Calculations on the reaction Si-N + H2 → Si-H + H-N of one molecule with one Si-N bond in Si₄O₅N₂ in non-crystalline form (one 1.8 Å Si-N bond singled out for a low TS, attacked Si center bearing 3 N and 1 O, outgoing N attached to 3 Si with its other bonds 88° and 129° from the one that breaks) with transition-state theory on r²SCAN+rVV10 (remark: not checked against measurements; a learned potential made the glass; may be several orders of magnitude too high; no tunnelling or back reaction) yield a common logarithm of the rate constant in s⁻¹ at T = 25 °C, given a molecule neighboring the bond of -16.1 and a log₁₀ of the pseudo-first-order rate constant per bond in s⁻¹, in equilibrium with gas at 1 bar and 25 °C of -18.4.
With transition-state theory on r²SCAN+rVV10, we obtain for the reaction Nb-O + NH3 → Nb-NH2 + H-O of one molecule with one Nb-O bond in amorphous Nb2O5 (at one 1.86 Å bond picked for a low product, with the attacked Nb bonded to 5 O, and the leaving O to 2 Nb at an angle of 110° to the bond) (remark: not checked against measurements; a learned potential made the glass; other bonds change too; the search is unsure in glasses with a metal; the attacked bond doesn't fully break; no tunnelling or back reaction) a common logarithm of the rate constant in s⁻¹ at T = 400 °C, given a molecule neighboring the bond of 5.1 and a common logarithm of the rate constant in s⁻¹ at T = 900 °C, given a molecule neighboring the bond of 8.3.
With r²SCAN+rVV10 + harmonic transition-state theory on rescaled rev-vdW-DF2 geometries and vibrations, we obtain for F penetration into Ru(10-10) (fluorine at 1.4 atoms per nm², moving from its lowest energy minimum at depths up to 2.15 Å to its lowest at depths of 2.15 to 4.3 Å) (remark: not checked against measurements; a host atom moved far off its site) a decadic logarithm of the 200 °C rate coefficient in s⁻¹ of -14.3, a decadic logarithm of the 300 °C rate coefficient in s⁻¹ of -9.7 and a decadic logarithm of the 400 °C rate coefficient in s⁻¹ of -6.4.
With r²SCAN+rVV10 + harmonic transition-state theory on rescaled rev-vdW-DF2 geometries and vibrations, we obtain for N in-diffusion at the Si-terminated (021) surface of C49-TiSi₂ (axes a < c < b, 1.2 N atoms/nm², from its most stable site up to 2.37 Å deep to that 2.37 to 4.73 Å deep) (remark: not checked against measurements; the real surface would probably be partly covered by its own adatoms) a decadic logarithm of the 200 °C rate coefficient in s⁻¹ of -4.8, a decadic logarithm of the 300 °C rate coefficient in s⁻¹ of -1.7 and a decadic logarithm of the 400 °C rate coefficient in s⁻¹ of 0.5.
With RPBE + harmonic transition-state theory on rescaled rev-vdW-DF2 geometries and vibrations, we obtain for F out-diffusion at Al-terminated NiAl(100) (F coverage 1.5 nm⁻², lowest-energy subsurface site (depth ≤ 2.15 Å) → lowest-energy adsorption site) (remark: not checked against measurements) a decadic logarithm of the 200 °C rate coefficient in s⁻¹ of 6.9, a decadic logarithm of the 300 °C rate coefficient in s⁻¹ of 7.9 and a decadic logarithm of the 400 °C rate coefficient in s⁻¹ of 8.7.
With r²SCAN+rVV10 + harmonic transition-state theory on rescaled rev-vdW-DF2 geometries and vibrations, we obtain for N migration toward the interior of rhodium at its stepped (211) surface (7 N adatoms per cell (9.9 per nm²), the least tightly bound one going from its lowest-energy adsorbed state to its lowest-energy absorbed state up to 2.15 Å deep, the rest staying on the surface) (remark: not checked against measurements; the slab may have a lower magnetic state; metastable, as a structure with two adatoms bonded lies lower; a whole plane shifted sideways, so it may depend on the slab's size) a decadic logarithm of the 200 °C rate coefficient in s⁻¹ of 3.6, a decadic logarithm of the 300 °C rate coefficient in s⁻¹ of 5.3 and a decadic logarithm of the 400 °C rate coefficient in s⁻¹ of 6.5.
Calculations on N diffusion into the Si/Ti-terminated TiSi(210) surface (axes b < c < a, 1.0 N atoms/nm², from its most stable site up to 2.15 Å deep to that 2.15 to 4.3 Å deep) with r²SCAN+rVV10 + harmonic transition-state theory on rescaled rev-vdW-DF2 geometries and vibrations (remark: not checked against measurements) yield a decadic logarithm of the 200 °C rate coefficient in s⁻¹ of -2.9, a decadic logarithm of the 300 °C rate coefficient in s⁻¹ of -0.2 and a decadic logarithm of the 400 °C rate coefficient in s⁻¹ of 1.8.
With transition-state theory on r²SCAN+rVV10, we obtain for the reaction Zn-O + H2O → Zn-OH + H-O of one molecule with one Zn-O bond in ZnSnO₃ in non-crystalline form (one representative scissile bond (1.99 Å), attacked Zn centre bound to 4 O, leaving-group O bound to 4 Zn at 90°, 109° and 113° to the scissile bond) (remark: not checked against measurements; a learned potential made the glass; other bonds change too; may be several orders of magnitude too high; the search is unsure in glasses with a metal; includes the molecule's move from another atom, where it may react more easily; rough, as the saddle's unstable mode wasn't resolved; no tunnelling or back reaction) a common logarithm of the rate constant in s⁻¹ at T = 25 °C, given a molecule neighboring the bond of -20.2.
Calculations on the reaction Al-O + NH3 → Al-NH2 + H-O of one molecule with one Al-O bond in amorphous Al2SiO5 (at one 1.8 Å bond picked as typical, with the attacked Al bonded to 4 O, and the leaving O to 3 Al at angles of 123° and 127° to the bond) with transition-state theory on r²SCAN+rVV10 (remark: not checked against measurements; a learned potential made the glass; other bonds change too; the search is unsure in glasses with a metal; includes the molecule's move from another atom, where it may react more easily; the attacked bond doesn't fully break; no tunnelling or back reaction) yield a common logarithm of the rate constant in s⁻¹ at T = 400 °C, given a molecule neighboring the bond of 7.7 and a common logarithm of the rate constant in s⁻¹ at T = 900 °C, given a molecule neighboring the bond of 10.2.
Calculations on the reaction Se-Se + HCl → Se-Cl + H-Se of one molecule with one Se-Se bond in GeSe₂ in non-crystalline form (d(Se–Se) = 2.35 Å for a single typical bond, attacked Se: 1 Se, 1 Ge, leaving Se: 1 Se, 1 Ge, 99° to the bond) with transition-state theory on r²SCAN+rVV10 (remark: not checked against measurements; a learned potential made the glass; other bonds change too; may be several orders of magnitude too high; rough, as the saddle's unstable mode wasn't resolved; no tunnelling or back reaction) yield a common logarithm of the rate constant in s⁻¹ at T = 25 °C, given a molecule neighboring the bond of -15.7 and a log₁₀ of the pseudo-first-order rate constant per bond in s⁻¹, in equilibrium with gas at 1 bar and 25 °C of -15.9.
Calculations on inward diffusion of F at the Al-terminated (110) surface of the γ phase of TiAl (indices of the four-atom cell, the most weakly bound atom of an adsorbed layer of 4.4 F atoms/nm² (3 per cell), with the others left on the surface, from its most stable site on the surface to that up to 2.15 Å deep) with RPBE + harmonic transition-state theory on rescaled rev-vdW-DF2 geometries and vibrations (remark: not checked against measurements; the saddle leads to a state with another adatom moved) yield a decadic logarithm of the 200 °C rate coefficient in s⁻¹ of -15.2, a decadic logarithm of the 300 °C rate coefficient in s⁻¹ of -10.2 and a decadic logarithm of the 400 °C rate coefficient in s⁻¹ of -6.8.
With r²SCAN+rVV10 + harmonic transition-state theory on rescaled rev-vdW-DF2 geometries and vibrations, we obtain for inward diffusion of O at the ferromagnetic Co(0001) surface (the most weakly bound atom of an adsorbed layer of 4.2 O atoms/nm² (2 per cell), with the others left on the surface, from its most stable site up to 2.15 Å deep to that 2.15 to 4.3 Å deep) (remark: not checked against measurements; a lower route may have been missed) a decadic logarithm of the 200 °C rate coefficient in s⁻¹ of -1.3, a decadic logarithm of the 300 °C rate coefficient in s⁻¹ of 1.1 and a decadic logarithm of the 400 °C rate coefficient in s⁻¹ of 2.9.
With r²SCAN+rVV10 + harmonic transition-state theory on rescaled rev-vdW-DF2 geometries and vibrations, we obtain for outward diffusion of O at the Si-terminated ZrSi2(021) surface (axes c < a < b, 1.6 O atoms/nm², from its most stable site up to 2.58 Å deep to that on the surface) (remark: not checked against measurements; a lower route may have been missed) a decadic logarithm of the 200 °C rate coefficient in s⁻¹ of 2.8, a decadic logarithm of the 300 °C rate coefficient in s⁻¹ of 4.5 and a decadic logarithm of the 400 °C rate coefficient in s⁻¹ of 5.8.
With BEEF-vdW + harmonic transition-state theory on rescaled rev-vdW-DF2 geometries and vibrations, we obtain for N out-diffusion at Al-terminated Al₃Ti(110) (N coverage 1.4 nm⁻², lowest-energy subsurface site (depth ≤ 2.15 Å) → lowest-energy adsorption site) (remark: not checked against measurements) a decadic logarithm of the 200 °C rate coefficient in s⁻¹ of 2.6, a decadic logarithm of the 300 °C rate coefficient in s⁻¹ of 4.4 and a decadic logarithm of the 400 °C rate coefficient in s⁻¹ of 5.6.
With transition-state theory on r²SCAN+rVV10, we obtain for the reaction As-Se + H2 → As-H + H-Se of one molecule with one As-Se bond in amorphous As2Se3 (at one 2.52 Å bond picked for a low product, with the attacked As bonded to 3 Se, and the leaving Se to 2 As at an angle of 87° to the bond) (remark: not checked against measurements; a learned potential made the glass; may be several orders of magnitude too high; no tunnelling or back reaction) a common logarithm of the rate constant in s⁻¹ at T = 25 °C, given a molecule neighboring the bond of -8.8 and a log₁₀ of the pseudo-first-order rate constant per bond in s⁻¹, in equilibrium with gas at 1 bar and 25 °C of -15.0.